Computed values

Task: estimate the DFT-PBEsol result for the (110) facet of cubic TiNiCuAl intermetallic (No. 216) (t_film = 4.2 Å).
Answer: surface energy 2.04 J/m²

Q: What does DFT-r2SCAN give for the (100) facet of tetragonal La2Rh2In intermetallic (No. 127) (t_film = 3.8 Å)?
A: The surface energy is 1.00 J/m².

Task: estimate the DFT-PBEsol result for the (001) facet of monoclinic vanadium molybdenum carbide (V2Mo2C3) (No. 12) (t_film = 5.1 Å).
Answer: surface energy 2.68 J/m²

Q: What does DFT-PBEsol give for the (100) facet of monoclinic potassium samarium palladium oxide (KSmPdO3) (No. 12) (t_film = 6.3 Å)?
A: The surface energy is 0.58 J/m².

Q: What does DFT-r2SCAN give for the (10-10) facet of hexagonal zirconium palladium silicide (ZrPdSi) (No. 189) (t_film = 22.8 Å)?
A: The surface energy is 2.34 J/m².

Q: What does r²SCAN+D4 give for the (11-20) facet of trigonal Cd2 S1 Se2 Zn1 (No. 156) (t_film = 4.1 Å)?
A: The surface energy is 0.41 J/m².

Task: estimate the MEAM (force field) result for the (010) facet of orthorhombic V5Ni intermetallic (No. 65) (t_film = 18.1 Å).
Answer: surface energy 2.24 J/m²

Q: What does SevenNet-0 (machine-learned potential) give for the (100) facet of tetragonal ScPtIn2 intermetallic (No. 139) (t_film = 11.2 Å)?
A: The surface energy is 0.77 J/m².